First-principles data

With PET-MAD, we obtain for the monoclinic Ba2MnO3(1 0 -1) surface in C2/c an adsorption energy of intact H2 from a machine-learned potential, with geometries optimized by the same potential of -0.63 eV. With PET-MAD, we obtain for the (010) surface of HgZn34PtTe36 in Cm an adsorption energy of intact H2 from a machine-learned potential, with geometries optimized by the same potential of -0.06 eV. With PET-MAD, we obtain for the orthorhombic SnO2(1 0 0) surface in Pbcn an adsorption energy of intact H2 from a machine-learned potential, with geometries optimized by the same potential of -0.11 eV. Calculations on the tetragonal IrN4F2(1 1 0) surface in I41/a with PET-MAD yield an adsorption energy of intact H2 from a machine-learned potential, with geometries optimized by the same potential of -0.20 eV.